First-principles data

compound, symmetry, case, functional, remark, result
MoPt3, "Pm-3m, No. 221", "(001) biaxial strain, ε = +1.5%", PBEsol+SOC, -, electronic DOS in a window of about ±0.2 eV centered on the Fermi energy 1.167 states/eV per atom; largest local spin magnetic moment μ_spin 1.151 μ_B; maximum absolute local orbital moment 0.031 μ_B
PbCd2SeTe2, "P3m1, No. 156", -, r2SCAN meta-GGA, doubtful, me* 0.23 mₑ
C6H18B3Cl6N3Pb3, "R3c, No. 161", -, DFT-LDA, doubtful: it includes the strain energy of another functional's geometry, enthalpy of formation -0.46 eV/atom
TiPt2S6, "R-3, No. 148", under 3 GPa pressure, HSE06+D3, -, computed band gap 1.22 eV
IrTaO4, "P2/c, No. 13", -, SevenNet-l3i5 (machine-learned potential), -, polycrystalline shear modulus in the Voigt-Reuss-Hill approximation 66.24 GPa; modulus of elasticity (Hill average) 182.4 GPa; Poisson's ratio (Voigt–Reuss–Hill average) 0.377; longitudinal wave speed cL in a polycrystal 5.627 km/s; isotropic aggregate VS 2.503 km/s; θD^el 373.1 K
CdZnSeTe, "Cc, No. 9", -, HSE06 hybrid DFT, -, computed Eg (direct) 1.808 eV
CsKPdSi2, "P3m1, No. 156", same cell size and shape as CsRbPdSi2, HSE06 hybrid DFT, -, computed band gap 0.98 eV
GeO, "Cmce, No. 64", -, r²SCAN+rVV10, -, direction-averaged hole mass mh (harmonic mean) 1.090 mₑ
HP1-SiS2, "P2_1/c, No. 14", shear strain of +1.2% between the [010] and [100] directions, GW (G0W0 from r²SCAN), -, computed band gap 5.04 eV
SnPb4CGe4, "I-4m2, No. 119", -, r2SCAN meta-GGA, -, enthalpy of formation 0.50 eV/atom
Co2PtPd, "Pmmm, No. 47", -, HSE06 hybrid DFT, -, computed band gap 0.00 eV
Cs3K3H4F2, "C2, No. 5", -, SevenNet-0 (machine-learned potential), -, cell volume per atom 26.9 A^3/atom
Sn3S, "Pmm2, No. 25", -, r²SCAN+rVV10, doubtful, electronic DOS in a window of about ±0.2 eV centered on the Fermi energy 0.343 states/eV per atom; ⟨vF⟩ 7.994 10⁵ m/s
β-oxygen (O), -, -, r²SCAN+D3(BJ), doubtful, cell volume per atom 18.2 A^3/atom
MgYRh2Ge2, "P-3m1, No. 164", -, r2SCAN meta-GGA, -, electronic DOS in a window of about ±0.2 eV centered on the Fermi energy 0.409 states/eV per atom; polycrystalline shear modulus in the Voigt-Reuss-Hill approximation 58.03 GPa; modulus of elasticity (Hill average) 149.2 GPa; elastic stiffness constant C11 229.1 GPa; elastic stiffness constant C12 94.09 GPa; elastic stiffness constant C13 62.75 GPa
Al5N3PAs, Imm2, -, AM05, -, electronic DOS in a window of about ±0.4 eV centered on the Fermi energy 0.057 states/eV per atom
Ta3Nb2CN4, "P3m1, No. 156", -, PET-OMat-S (machine-learned potential), -, cell volume per atom 11.1 A^3/atom
Cu2NCl, "P-6m2, No. 187", -, r²SCAN+rVV10, -, electronic DOS in a window of about ±0.4 eV centered on the Fermi energy 0.855 states/eV per atom; spin polarization P close to the Fermi level -6.74 %; largest local spin magnetic moment μ_spin 0.142 μ_B
SnPbGe2, "Cc, No. 9", -, AM05, doubtful: it includes the strain energy of another functional's geometry, energy relative to the Pmc21 ordering 1.997 meV atom⁻¹
Co3AgCu2, "P3m1, No. 156", -, PBEsol+SOC, -, electronic DOS in a window of about ±0.2 eV centered on the Fermi energy 0.724 states/eV per atom; largest local spin magnetic moment μ_spin 1.662 μ_B; maximum absolute local orbital moment 0.091 μ_B
Bi2Sb4SeTe8, "Cm, No. 8", -, TPSSh, -, computed Eg (direct) 0.614 eV
Ta2NbWSe8, "Pmm2, No. 25", "biaxially strained by +4.5% in the (010) plane, cell otherwise fixed", DFT-LDA, -, electronic DOS in a window of about ±0.4 eV centered on the Fermi energy 0.637 states/eV per atom
GaAl2As3, P3m1, -, HSE06 hybrid DFT, -, computed band gap 1.98 eV
RuNi3Cu2, "P3m1, No. 156", -, PBEsol+DMFT, -, maximum dynamically screened moment of a d shell in the paramagnetic state 0.319 μ_B; largest instantaneous d-shell moment m_inst 1.550 μ_B; QP mass enhancement 1.959